Relaxed structures from a DFT study of these cases:
- a C vacancy with 2 N in place of 2 Si beside it near the interface of SiO2 on the polar faces of 4H-SiC
- a C vacancy near the interface of SiO2 on the polar faces of 4H-SiC

They can include metastable forms and reference structures, such as a clean host or a free molecule. Learned potentials proposed many of the starting structures, and made any amorphous part.

A periodic cell (C90H8N2O63Si118, charge -3, net moment 1 μB), relaxed in r2SCAN:
281
Lattice="11.0972 0 0 -0.4268 11.089 0 -0.8096 0.6209 25.9901" pbc="T T T"
C 4.057 4.655 0.498
C 4.938 1.652 0.646
C 3.166 7.649 0.624
C 7.962 1.063 0.741
C 0.971 5.323 0.729
C 6.155 6.885 0.698
C 8.275 9.052 0.7
C 10.851 0.135 0.763
C 1.886 2.402 0.757
C 10.014 3.074 0.783
C 7.033 3.913 0.774
C 9.184 6.092 0.812
C 0.183 8.314 0.804
C 5.305 9.839 0.783
C 2.319 10.585 0.759
Si 3.626 2.916 1.242
Si 2.752 5.876 1.181
Si 5.737 5.151 1.301
Si 4.876 8.11 1.343
Si 7.033 10.344 1.289
Si 1.46 0.684 1.392
Si 6.599 2.198 1.359
Si 0.606 3.599 1.392
Si 8.737 4.342 1.397
Si -0.225 6.609 1.444
Si 7.853 7.345 1.36
Si 1.895 8.843 1.357
Si 9.983 9.524 1.391
Si 4.037 11.064 1.375
Si 9.634 1.388 1.507
C 2.752 5.871 3.122
C 6.599 2.175 3.233
C 3.623 2.922 3.157
C 5.729 5.138 3.19
C 7.877 7.345 3.233
C 4.879 8.1 3.218
C 1.909 8.832 3.237
C 7.036 10.335 3.197
C 4.039 11.06 3.244
C 1.472 0.69 3.262
C 9.607 1.409 3.333
C 0.621 3.63 3.257
C 8.739 4.381 3.258
C -0.218 6.598 3.288
C 10.002 9.546 3.265
Si 2.343 4.152 3.829
Si 4.45 6.37 3.839
Si 6.174 0.455 3.883
Si 3.189 1.202 3.876
Si 0.218 1.916 3.94
Si 8.303 2.656 3.905
Si 5.314 3.411 3.855
Si 10.451 4.868 3.902
Si 7.441 5.619 3.866
Si 1.5 7.101 3.871
Si 9.583 7.829 3.907
Si 6.592 8.595 3.86
Si 3.61 9.334 3.892
Si 0.622 10.051 3.905
Si 8.726 10.774 3.925
C 5.32 3.408 5.734
C 2.346 4.159 5.719
C 7.448 5.621 5.742
C 4.455 6.379 5.728
C 6.592 8.59 5.747
C 6.176 0.445 5.759
C 3.192 1.2 5.762
C 0.216 1.916 5.803
C 8.307 2.655 5.767
C 10.455 4.876 5.764
C 1.499 7.108 5.757
C 9.587 7.832 5.778
C 3.614 9.338 5.777
C 0.626 10.055 5.79
C 8.722 10.777 5.795
Si 1.502 0.689 6.447
Si 9.588 1.421 6.417
Si 6.594 2.165 6.413
Si 3.617 2.929 6.398
Si 0.651 3.653 6.401
Si 8.741 4.384 6.384
Si 5.729 5.139 6.37
Si 2.767 5.872 6.401
Si -0.211 6.603 6.396
Si 7.866 7.349 6.394
Si 4.889 8.101 6.416
Si 1.917 8.833 6.434
Si 10.01 9.557 6.434
Si 7.006 10.303 6.445
Si 4.049 11.066 6.433
C 8.755 4.383 8.23
C 5.723 5.147 8.223
C 1.515 0.682 8.331
C 9.599 1.416 8.26
C 6.598 2.155 8.266
C 3.614 2.932 8.251
C 0.658 3.651 8.262
C 2.764 5.872 8.282
C -0.204 6.609 8.258
C 7.865 7.353 8.256
C 4.889 8.107 8.306
C 1.923 8.841 8.319
C 10.009 9.559 8.301
C 6.994 10.304 8.319
C 4.059 11.088 8.308
Si 7.005 3.887 8.826
Si 1.94 2.428 8.949
Si 10.051 3.124 8.868
Si 4.045 4.629 8.931
Si 1.063 5.366 8.929
Si 9.167 6.126 8.857
Si 6.164 6.848 8.925
Si 0.204 8.331 8.932
Si 8.279 9.078 8.947
Si -0.645 11.291 8.946
Si 7.892 0.95 8.997
Si 4.898 1.742 9.032
Si 3.193 7.585 8.951
Si 5.274 9.857 9.005
Si 2.415 10.566 9.003
C 7.043 4.066 10.6
N 4.786 1.881 10.672
C 10.078 3.102 10.718
C 9.183 6.121 10.699
C 8.03 0.843 10.782
C 1.932 2.432 10.841
C 4.038 4.648 10.828
C 1.061 5.351 10.829
C 6.158 6.841 10.813
C 3.187 7.559 10.843
C 0.193 8.308 10.808
C 8.248 9.046 10.824
C -0.567 11.267 10.816
C 2.528 10.487 10.942
C 5.149 9.847 10.958
Si 8.744 4.334 11.138
Si 1.579 0.681 11.424
Si 3.696 2.879 11.425
Si 5.771 5.069 11.428
Si -0.247 6.566 11.409
Si 7.88 7.295 11.407
Si 9.999 9.561 11.407
Si 9.588 1.419 11.456
Si 0.623 3.617 11.465
Si 2.774 5.84 11.469
Si 4.886 8.064 11.504
Si 1.914 8.785 11.46
Si 6.967 10.388 11.467
N 3.899 10.422 11.706
C 8.738 4.295 12.861
C 4.019 10.878 13.192
C 1.493 0.656 13.268
C 5.827 5.049 13.324
C -0.281 6.515 13.303
C 7.908 7.253 13.302
C 1.869 8.754 13.325
C 10.015 9.548 13.28
C 7.032 10.264 13.347
C 9.613 1.439 13.448
C 3.629 2.883 13.418
C 0.589 3.616 13.422
C 2.793 5.833 13.378
C 4.926 8.021 13.43
Si 3.21 1.104 13.846
C 6.663 2.128 13.774
Si 7.655 5.411 13.83
Si 9.602 7.798 13.85
Si 6.168 0.422 13.917
Si 8.318 2.82 13.913
Si 10.197 4.769 13.871
Si 4.565 6.272 13.944
Si 1.417 7.032 13.908
Si 0.621 10.022 13.88
Si 8.726 10.78 13.934
Si 0.246 1.861 13.982
Si 5.392 3.342 14.019
Si 2.297 4.142 14.021
Si 6.669 8.517 13.961
Si 3.56 9.177 14.025
C 8.78 4.445 15.183
H 1.245 7.085 15.354
O 3.046 0.92 15.503
O 9.558 7.936 15.493
O 0.677 10.19 15.538
O 5.416 11.204 15.545
O 4.733 6.218 15.602
O 6.995 8.532 15.611
O 8.737 10.506 15.584
O 0.506 1.657 15.659
O 5.352 3.674 15.674
O 2.079 4.414 15.674
O 3.314 8.88 15.669
Si 8.489 8.989 16.117
Si 1.609 0.523 16.161
H 8.786 4.546 16.265
Si 5.129 4.973 16.563
Si 6.123 0.598 17.038
H 10.374 1.654 17.016
Si 2.372 5.104 17.105
O 2.337 6.721 17.141
Si 3.048 8.186 17.106
O 7.369 1.627 17.231
O 3.863 4.668 17.544
O 4.827 1.358 17.698
O 6.247 5.328 17.69
O 8.729 8.919 17.702
O 4.491 8.074 17.84
O 1.292 11.499 17.784
O 9.962 1.479 17.878
O 6.01 10.325 17.894
O 2.087 9.072 18.081
Si 8.524 2.057 18.273
O 1.456 4.503 18.316
O 8.623 3.684 18.448
O 8.911 6.407 18.657
Si 5.539 8.981 18.651
Si 8.374 7.922 18.908
Si 1.488 10.323 18.899
Si 4.571 2.144 19.084
O 6.767 8.013 19.082
O 3.02 2.563 19.282
O 5.526 3.401 19.34
Si 5.868 4.979 19.256
Si 8.666 4.985 19.41
Si 1.885 3.643 19.627
O 0.059 10.038 19.61
O 8.128 1.387 19.709
H 4.829 5.821 19.84
O 4.827 9.466 20.018
O 7.227 5.145 20.138
O 4.995 1.101 20.244
O 0.557 2.898 20.197
O 9.093 8.497 20.235
O 2.496 10.653 20.158
O 9.809 4.771 20.535
Si 4.053 10.721 20.649
Si 10.089 9.652 20.757
O 2.409 4.61 20.862
Si 8.637 1.113 21.206
Si -0.522 3.529 21.238
O 9.199 10.913 21.257
O 9.512 2.405 21.678
O 1.045 6.67 21.744
O -0.215 9.015 22.03
O 7.327 0.91 22.166
Si 1.626 5.207 22.154
O 4.493 10.665 22.216
O 0.369 4.187 22.453
Si 0.205 7.636 22.736
Si 5.605 11.521 23.042
O 9.97 6.808 23.197
O 2.505 5.458 23.496
O 5.213 1.576 23.812
O 1.161 7.927 24.018
O 8.83 4.484 24.101
O 4.147 3.718 24.235
O 9.762 2.06 24.315
O 5.051 6.025 24.294
O 3.934 8.223 24.268
O 6.672 8.268 24.282
O 2.368 10.14 24.331
O 8.705 10.406 24.333
O 6.158 10.668 24.287
O -0.003 11.274 24.333
O 2.627 1.609 24.368
Si 9.591 5.899 24.475
Si 3.667 5.185 24.607
Si 4.088 2.219 24.757
Si 5.311 7.54 24.827
Si 2.437 8.587 24.77
Si 7.312 9.697 24.842
Si 1.496 11.35 24.914
Si 9.629 11.655 24.895
Si 8.796 3.146 25.054
O 7.444 2.163 25.324
O -0.091 5.694 25.283
O 8.551 6.792 25.349
H 0.993 3.032 25.653
H 6.253 4.519 25.67
H -0.646 8.892 25.699
H 4.466 10.474 25.681

A periodic cell (C90H8N2O63Si118, charge +4), relaxed in r2SCAN:
281
Lattice="11.0972 0 0 -0.4268 11.089 0 -0.8096 0.6209 25.9901" pbc="T T T"
C 4.058 4.62 0.509
C 3.167 7.612 0.624
C 7.957 1.025 0.737
C 4.927 1.619 0.65
C 0.969 5.288 0.729
C 6.154 6.848 0.702
C 8.272 9.013 0.699
C 10.846 0.099 0.759
C 1.882 2.369 0.765
C 10.009 3.035 0.788
C 7.03 3.876 0.783
C 9.182 6.054 0.82
C 0.18 8.274 0.809
C 5.301 9.8 0.787
C 2.313 10.546 0.758
Si 3.624 2.885 1.218
Si 2.753 5.841 1.154
Si 6.591 2.16 1.332
Si 5.734 5.117 1.281
Si 7.849 7.308 1.341
Si 4.873 8.068 1.319
Si 1.893 8.804 1.329
Si 7.032 10.305 1.253
Si 4.029 11.027 1.346
Si 1.453 0.645 1.364
Si 0.6 3.565 1.372
Si 8.736 4.303 1.38
Si -0.227 6.571 1.432
Si 9.978 9.486 1.363
Si 9.632 1.349 1.485
C 2.752 5.832 3.138
C 6.595 2.137 3.243
C 3.619 2.885 3.172
C 5.729 5.098 3.206
C 7.873 7.304 3.244
C 4.877 8.055 3.226
C 1.902 8.79 3.238
C 7.033 10.295 3.196
C 4.034 11.02 3.248
C 1.465 0.652 3.263
C 9.601 1.372 3.34
C 0.616 3.595 3.274
C 8.734 4.343 3.273
C -0.221 6.556 3.302
C 9.998 9.507 3.264
Si 6.174 0.412 3.836
Si 3.178 1.163 3.828
Si 5.313 3.375 3.821
Si 2.337 4.116 3.801
Si 7.438 5.58 3.846
Si 4.45 6.326 3.819
Si 1.497 7.059 3.845
Si 6.59 8.557 3.827
Si 3.604 9.287 3.845
Si 0.21 1.878 3.912
Si 8.302 2.619 3.872
Si 10.442 4.83 3.887
Si 9.581 7.79 3.878
Si 0.617 10.01 3.868
Si 8.723 10.733 3.889
C 2.338 4.119 5.744
C 6.173 0.404 5.764
C 3.182 1.16 5.76
C 0.205 1.878 5.812
C 8.309 2.619 5.787
C 5.321 3.366 5.762
C 10.438 4.833 5.795
C 7.443 5.58 5.767
C 4.461 6.327 5.762
C 1.495 7.062 5.765
C 9.584 7.792 5.779
C 6.587 8.553 5.752
C 3.605 9.282 5.77
C 0.621 10.014 5.787
C 8.718 10.739 5.795
Si 6.607 2.123 6.328
Si 3.606 2.887 6.32
Si 4.032 11.004 6.32
Si 1.484 0.645 6.399
Si 9.586 1.371 6.382
Si 0.637 3.611 6.374
Si 8.723 4.35 6.374
Si 5.74 5.097 6.365
Si 2.762 5.837 6.379
Si -0.217 6.568 6.366
Si 7.866 7.318 6.355
Si 4.889 8.057 6.376
Si 1.903 8.787 6.393
Si 10.008 9.514 6.391
Si 7.013 10.259 6.397
C 7.859 7.321 8.249
C 1.501 0.648 8.328
C 9.586 1.373 8.277
C 6.618 2.101 8.332
C 3.612 2.887 8.301
C 0.65 3.614 8.276
C 8.723 4.338 8.31
C 5.741 5.088 8.313
C 2.76 5.83 8.302
C -0.212 6.572 8.262
C 4.882 8.067 8.304
C 1.914 8.797 8.314
C 10.007 9.522 8.293
C 6.997 10.267 8.328
C 4.034 11.013 8.286
Si 4.888 1.638 8.594
Si 10.05 3.083 8.847
Si 9.163 6.119 8.828
Si 1.905 2.382 8.915
Si 7.001 3.832 8.859
Si 4.03 4.613 8.918
Si 1.049 5.339 8.913
Si 6.168 6.839 8.898
Si 3.184 7.556 8.93
Si 0.196 8.296 8.905
Si 8.292 9.031 8.905
Si -0.648 11.241 8.907
Si 7.921 0.864 8.954
Si 5.281 9.796 8.956
Si 2.364 10.511 8.956
N 8.05 0.783 10.747
C 10.046 3.055 10.722
C 9.146 6.124 10.683
C 1.931 2.389 10.834
C 4.034 4.603 10.845
C 1.034 5.333 10.84
C 6.158 6.842 10.802
C 3.186 7.553 10.849
C 0.186 8.303 10.804
C 8.244 9.047 10.805
C -0.609 11.252 10.803
C 6.925 3.71 10.863
C 5.142 9.902 10.921
C 2.522 10.503 10.908
Si 8.83 4.37 11.135
Si 1.534 0.637 11.431
Si 9.6 1.372 11.433
Si -0.262 6.576 11.421
Si 7.871 7.313 11.413
Si 9.995 9.542 11.408
Si 6.99 10.335 11.42
Si 0.581 3.628 11.491
Si 5.702 5.168 11.466
Si 2.715 5.871 11.506
Si 4.868 8.082 11.507
Si 1.896 8.783 11.458
Si 3.384 3.102 11.644
N 3.939 10.771 11.552
C 6.721 2.778 11.815
C 8.745 4.393 12.847
C 6.565 2.289 13.067
C 3.988 10.954 13.127
C 1.455 0.679 13.253
C 5.794 5.138 13.3
C -0.299 6.564 13.319
C 7.885 7.301 13.299
C 1.853 8.802 13.316
C 9.991 9.581 13.269
C 7.019 10.341 13.289
C 9.563 1.467 13.417
C 0.544 3.643 13.419
C 2.762 5.875 13.407
C 4.908 8.078 13.425
C 3.561 2.925 13.493
Si 6.115 0.436 13.781
Si 7.633 5.491 13.838
Si 3.14 1.099 13.905
Si 8.465 2.952 13.906
Si 10.207 4.849 13.895
Si 9.578 7.85 13.875
Si 0.587 10.052 13.912
Si 0.239 1.885 14.017
Si 5.292 3.508 13.973
Si 4.529 6.347 13.984
Si 1.392 7.1 13.954
Si 6.649 8.566 13.979
Si 3.528 9.205 14.038
Si 8.718 10.801 13.951
Si 2.182 4.238 14.118
C 8.721 4.456 15.182
O 5.975 0.697 15.366
H 1.212 7.169 15.395
O 3.016 0.88 15.52
O 9.523 7.976 15.492
O 0.617 10.227 15.542
O 0.537 1.71 15.622
O 5.555 3.636 15.569
O 4.812 6.174 15.58
O 6.99 8.62 15.587
O 3.319 8.958 15.641
O 8.713 10.559 15.564
O 1.913 4.495 15.7
Si 1.547 0.545 16.23
Si 8.489 9.053 16.164
H 8.69 4.438 16.269
Si 5.194 4.916 16.554
Si 6.214 0.807 17.011
Si 2.38 5.143 17.143
O 2.447 6.751 17.061
Si 3.062 8.255 17.125
O 7.538 1.718 17.196
O 3.858 4.528 17.353
O 5.997 10.396 17.592
O 4.933 1.545 17.675
O 6.279 5.289 17.659
O 8.8 9.007 17.709
O 1.677 0.44 17.822
O 4.525 8.17 17.767
O 10.021 1.53 17.954
O 2.049 9.114 18.03
Si 8.587 2.137 18.374
O 1.498 4.61 18.368
H -0.328 1.792 18.504
O 8.686 3.767 18.472
Si 5.591 9.109 18.53
O 8.944 6.482 18.634
Si 8.408 7.991 18.918
O 6.795 8.112 18.928
Si 1.475 10.328 18.949
Si 4.57 2.246 19.113
O 2.998 2.614 19.223
Si 5.9 5.07 19.281
O 5.485 3.522 19.4
Si 8.715 5.08 19.443
O 0.051 10.055 19.637
O 8.046 1.464 19.749
Si 1.895 3.695 19.674
H 4.846 5.979 19.719
O 4.934 9.656 19.874
O 7.257 5.261 20.129
O 2.53 10.647 20.142
O 4.965 1.188 20.247
O 0.525 2.953 20.154
O 9.058 8.562 20.261
O 9.84 4.857 20.568
Si 4.085 10.785 20.633
Si 10.075 9.694 20.807
O 2.436 4.622 20.901
Si 8.612 1.164 21.242
O 9.204 10.986 21.246
Si -0.525 3.584 21.262
O 9.492 2.469 21.662
O 1.047 6.688 21.754
O -0.237 9.031 22.058
O 7.329 0.932 22.211
Si 1.634 5.236 22.185
O 4.529 10.655 22.18
O 0.392 4.193 22.467
Si 0.189 7.641 22.747
Si 5.611 11.5 23.062
O 9.965 6.796 23.205
O 2.506 5.487 23.526
O 5.198 1.529 23.84
O 1.136 7.925 24.041
O 8.826 4.459 24.109
O 4.121 3.687 24.231
O 9.755 2.022 24.303
O 5.074 5.974 24.318
O 3.938 8.175 24.269
O 6.686 8.218 24.285
O 2.402 10.119 24.34
O 8.705 10.36 24.33
O 6.15 10.623 24.297
O -0.007 11.219 24.333
O 2.598 1.591 24.38
Si 9.591 5.875 24.47
Si 3.674 5.16 24.6
Si 4.064 2.189 24.743
Si 5.32 7.499 24.811
Si 2.441 8.557 24.75
Si 7.314 9.65 24.822
Si 1.493 11.311 24.894
Si 9.624 11.615 24.87
Si 8.792 3.112 25.035
O 7.441 2.125 25.333
O -0.094 5.648 25.293
O 8.562 6.766 25.368
H 0.992 3.003 25.659
H 6.25 4.488 25.677
H -0.649 8.843 25.703
H 4.459 10.43 25.683

A periodic cell (C90H8N2O63Si118, charge +2), relaxed in r2SCAN:
281
Lattice="11.0972 0 0 -0.4268 11.089 0 -0.8096 0.6209 25.9901" pbc="T T T"
C 4.044 4.635 0.513
C 3.153 7.63 0.633
C 4.918 1.634 0.661
C 0.956 5.304 0.738
C 6.139 6.865 0.715
C 8.257 9.033 0.713
C 10.833 0.118 0.772
C 7.943 1.044 0.753
C 1.87 2.386 0.775
C 9.995 3.053 0.796
C 7.015 3.892 0.795
C 9.168 6.07 0.828
C 0.167 8.294 0.818
C 5.288 9.818 0.8
C 2.301 10.565 0.771
Si 3.612 2.9 1.239
Si 2.739 5.857 1.172
Si 5.719 5.132 1.301
Si 4.859 8.087 1.341
Si 1.881 8.823 1.349
Si 7.016 10.325 1.281
Si 1.442 0.664 1.385
Si 6.578 2.177 1.36
Si 0.587 3.582 1.389
Si 8.721 4.319 1.398
Si -0.24 6.588 1.443
Si 7.835 7.325 1.358
Si 9.965 9.505 1.382
Si 4.018 11.045 1.372
Si 9.616 1.369 1.505
C 2.739 5.849 3.141
C 3.607 2.902 3.18
C 5.713 5.114 3.215
C 4.861 8.077 3.239
C 1.893 8.811 3.248
C 7.016 10.316 3.214
C 1.453 0.671 3.274
C 6.579 2.154 3.258
C 0.601 3.611 3.278
C 8.718 4.357 3.282
C -0.235 6.574 3.304
C 7.859 7.323 3.251
C 9.983 9.526 3.273
C 4.021 11.041 3.263
C 9.584 1.391 3.352
Si 2.324 4.132 3.82
Si 4.436 6.345 3.837
Si 6.575 8.576 3.848
Si 6.155 0.435 3.878
Si 3.169 1.182 3.862
Si 0.196 1.896 3.93
Si 8.279 2.634 3.906
Si 5.297 3.39 3.854
Si 10.427 4.846 3.899
Si 7.423 5.597 3.861
Si 1.484 7.079 3.857
Si 9.567 7.808 3.891
Si 3.592 9.314 3.88
Si 0.604 10.029 3.886
Si 8.708 10.752 3.91
C 2.325 4.136 5.739
C 6.155 0.428 5.795
C 3.17 1.181 5.776
C 0.189 1.893 5.818
C 8.277 2.631 5.81
C 5.304 3.384 5.777
C 10.422 4.85 5.793
C 7.431 5.598 5.768
C 4.448 6.349 5.763
C 1.482 7.084 5.764
C 9.571 7.809 5.782
C 6.575 8.573 5.761
C 3.597 9.32 5.795
C 0.608 10.031 5.791
C 8.703 10.754 5.805
Si 1.475 0.662 6.415
Si 9.566 1.391 6.399
Si 6.566 2.14 6.418
Si 3.593 2.905 6.377
Si 0.626 3.63 6.379
Si 8.707 4.362 6.387
Si 5.728 5.113 6.377
Si 2.748 5.853 6.383
Si -0.228 6.584 6.373
Si 7.853 7.334 6.366
Si 4.873 8.082 6.395
Si 1.896 8.809 6.408
Si 9.996 9.531 6.404
Si 6.994 10.281 6.423
Si 4.021 11.05 6.415
C 1.488 0.657 8.323
C 9.567 1.384 8.283
C 3.581 2.923 8.273
C 0.628 3.631 8.264
C 8.712 4.354 8.307
C 5.735 5.109 8.3
C 2.745 5.857 8.287
C -0.221 6.585 8.258
C 7.852 7.336 8.25
C 4.874 8.089 8.308
C 1.904 8.813 8.316
C 9.997 9.532 8.296
C 6.983 10.284 8.342
C 4.024 11.075 8.344
C 6.564 2.119 8.383
Si 10.039 3.095 8.849
Si 9.157 6.128 8.829
Si 1.89 2.402 8.909
Si 6.989 3.842 8.867
Si 4.013 4.635 8.906
Si 1.044 5.349 8.91
Si 6.159 6.851 8.899
Si 3.176 7.571 8.934
Si 0.191 8.305 8.909
Si 8.281 9.046 8.911
Si -0.656 11.254 8.91
Si 7.89 0.893 8.971
Si 4.81 1.723 9.009
Si 5.256 9.827 8.98
Si 2.368 10.527 8.976
C 10.055 3.054 10.714
C 9.153 6.119 10.68
N 8.058 0.774 10.756
C 1.926 2.39 10.809
C 4.038 4.618 10.809
C 1.045 5.327 10.826
C 6.171 6.832 10.797
C 3.188 7.546 10.843
C 0.185 8.291 10.802
C 8.25 9.043 10.806
C -0.603 11.245 10.8
C 6.954 3.717 10.863
C 5.15 9.873 10.935
C 2.514 10.477 10.916
Si 8.835 4.36 11.127
Si 1.555 0.648 11.409
Si 9.612 1.371 11.424
Si 3.667 2.852 11.353
Si 5.696 5.156 11.438
Si -0.248 6.559 11.41
Si 7.877 7.304 11.406
Si 10.004 9.536 11.402
Si 6.991 10.324 11.417
Si 0.63 3.601 11.459
Si 2.753 5.832 11.468
Si 4.876 8.067 11.499
Si 1.903 8.771 11.451
N 3.942 10.667 11.585
C 6.72 2.761 11.787
C 8.771 4.381 12.838
C 6.61 2.277 13.064
C 4.001 10.905 13.138
C 1.475 0.66 13.239
C 5.812 5.116 13.281
C -0.281 6.543 13.309
C 7.902 7.287 13.295
C 1.867 8.773 13.314
C 10.007 9.565 13.264
C 7.034 10.324 13.288
C 9.584 1.454 13.407
C 3.62 2.871 13.381
C 0.577 3.621 13.395
C 2.791 5.846 13.371
C 4.923 8.053 13.423
Si 6.125 0.426 13.758
Si 7.648 5.469 13.819
Si 3.175 1.093 13.86
Si 8.461 2.928 13.877
Si 5.301 3.468 13.922
Si 10.236 4.819 13.875
Si 1.421 7.058 13.927
Si 9.599 7.83 13.86
Si 0.612 10.035 13.89
Si 8.735 10.791 13.934
Si 0.263 1.871 13.991
Si 2.263 4.17 14.022
Si 4.545 6.316 13.957
Si 6.66 8.549 13.966
Si 3.544 9.187 14.031
C 8.737 4.428 15.164
O 5.995 0.678 15.357
H 1.243 7.109 15.37
O 3.037 0.889 15.492
O 5.554 3.603 15.535
O 9.543 7.96 15.483
O 0.646 10.21 15.527
O 0.544 1.691 15.61
O 2.027 4.425 15.636
O 4.816 6.145 15.567
O 7.004 8.605 15.582
O 3.33 8.921 15.645
O 8.73 10.548 15.554
Si 8.507 9.04 16.137
Si 1.576 0.537 16.19
H 8.702 4.412 16.25
Si 5.214 4.878 16.514
Si 6.213 0.789 16.987
Si 2.42 5.087 17.081
O 2.462 6.7 17.056
Si 3.061 8.212 17.108
O 7.536 1.698 17.206
O 3.902 4.506 17.369
O 6.309 5.244 17.625
O 5.986 10.381 17.59
O 4.936 1.53 17.662
O 8.814 8.996 17.69
O 4.513 8.148 17.79
O 1.281 11.503 17.793
O 10.019 1.486 17.966
O 2.035 9.06 18.023
O 1.514 4.552 18.302
Si 8.592 2.114 18.37
H -0.315 1.779 18.477
O 8.714 3.743 18.472
Si 5.595 9.088 18.519
O 8.962 6.468 18.624
Si 8.421 7.981 18.891
O 6.808 8.093 18.907
Si 1.49 10.303 18.914
Si 4.583 2.23 19.098
O 3.013 2.596 19.238
Si 5.911 5.047 19.237
O 5.502 3.499 19.4
Si 8.725 5.065 19.426
Si 1.901 3.687 19.637
O 0.069 10.058 19.634
H 4.862 5.961 19.672
O 8.045 1.46 19.754
O 4.976 9.633 19.888
O 0.531 2.951 20.133
O 7.262 5.246 20.1
O 2.557 10.614 20.108
O 4.981 1.169 20.23
O 9.073 8.552 20.236
O 9.839 4.847 20.566
Si 4.104 10.765 20.616
Si 10.084 9.687 20.789
O 2.421 4.638 20.861
Si 8.615 1.154 21.241
Si -0.516 3.574 21.246
O 9.2 10.97 21.236
O 9.511 2.452 21.657
O 1.038 6.685 21.753
O -0.239 9.025 22.05
O 7.331 0.934 22.214
Si 1.637 5.233 22.166
O 4.53 10.656 22.173
O 0.404 4.181 22.451
Si 0.186 7.64 22.751
Si 5.603 11.509 23.061
O 9.96 6.799 23.209
O 2.513 5.477 23.505
O 5.18 1.538 23.828
O 1.138 7.927 24.037
O 8.818 4.47 24.113
O 4.13 3.7 24.246
O 9.735 2.036 24.313
O 5.059 5.997 24.321
O 3.926 8.197 24.28
O 6.67 8.239 24.3
O 2.377 10.133 24.347
O 8.692 10.379 24.343
O 6.138 10.641 24.302
O -0.019 11.245 24.345
O 2.593 1.605 24.389
Si 9.579 5.886 24.481
Si 3.666 5.171 24.609
Si 4.062 2.201 24.759
Si 5.305 7.518 24.831
Si 2.429 8.574 24.767
Si 7.299 9.671 24.842
Si 1.481 11.331 24.913
Si 9.611 11.634 24.891
Si 8.776 3.127 25.052
O 7.421 2.145 25.343
O -0.103 5.668 25.298
O 8.545 6.774 25.372
H 0.98 3.018 25.669
H 6.234 4.499 25.69
H -0.66 8.866 25.712
H 4.447 10.451 25.696
